monoclinic HfO2, Al-for-Hf substitution paired with an O monovacancy (Al_Hf–V_O), charge 0, spin 1/2, on the O site with 3 Hf at a mean 2.08 Å, about C1 symmetry, nucleus: Hf with 7 O at 2.05 to 2.25 Å, 3.38 Å from the atom with the most spin by r²SCAN on HSE06 geometries (remark: hardly checked against measurements for such a metal; the orbital term is left out, and may be large; the isotropic part lacks core polarization) → isotropic hyperfine coupling constant of ¹⁷⁷Hf 20.4 MHz, axial part (A∥ − A_iso)/2 of the ¹⁷⁷Hf hyperfine tensor 0.42 MHz